DFT (r2SCAN) predicts that Sn incorporated on the Si sublattice in ZrSiP2 (space group Pm) (25% Sn) has a cell parameter a of 3.724 angstrom, a length of lattice vector b of 3.718 angstrom, a unit cell dimension c of 5.407 angstrom, an average of the 3 shortest interatomic distances from the doping site of 2.508 angstrom and a change in cell volume per atom of 3.754 %. PBEsol+DMFT gives a neutral Ru vacancy in CuNi6Ru (space group P4/mmm) (32-atom cell) a max. long-lived d moment (PM state) of 0.368 μB and a largest instantaneous d-electron local moment of 1.571 μB. DFT (r2SCAN) predicts that Sc incorporated on the Ge sublattice in Y5Ge3 (space group P6_3/mcm) (8.33% Sc) has a cell parameter a of 8.545 angstrom, a unit cell dimension c of 6.434 angstrom, an average of the 11 shortest interatomic distances from the doping site of 3.258 angstrom and a change in cell volume per atom of 1.432 %. r2SCAN+rVV10 predicts that Co2Sr6C6P5N (space group Pm) has a ΔE_mix vs. P63/m Sr3CoC3N3 and P63/m Sr3CoC3P3 of 8.053 meV atom⁻¹. SevenNet-0 (machine-learned potential) predicts that BaAlNbO5 (space group C2/c) has a G_H of 51.43 GPa, a Young's modulus E in the Hill approximation of 134.8 GPa, a max. Γ phonon freq. (computed cell) of 846.0 cm^-1, a Hill-averaged Poisson ratio of 0.310, a longitudinal sound velocity v_l (polycrystalline) of 6.255 km s⁻¹ and a transverse sound velocity v_t of the polycrystalline aggregate of 3.283 km s⁻¹. DFT (PBEsol) predicts that KSnH (space group P21/m) has a G_H of 9.73 GPa, a Young's modulus E in the Hill approximation of 24.18 GPa, a Hill-averaged Poisson ratio of 0.242, a longitudinal sound velocity v_l (polycrystalline) of 2.942 km s⁻¹ and a transverse sound velocity v_t of the polycrystalline aggregate of 1.716 km s⁻¹. hybrid DFT (HSE06) predicts that a neutral C vacancy (next to 3 Hf and 3 Mo) in MoHf2Ti2C5 (space group R-3m) (40-atom cell) has a N(E) within ~0.4 eV of E_F of 0.184 states/eV per atom. r2SCAN+D3(BJ) predicts that S incorporated on the Se sublattice (site 4 of 7) in W3NbSe7Te (space group P3m1) (1 in 21) has a cell parameter a of 3.360 angstrom, a unit cell dimension c of 26.14 angstrom, an average of the 3 shortest interatomic distances from the doping site of 2.454 angstrom and a change in cell volume per atom of -0.497 %.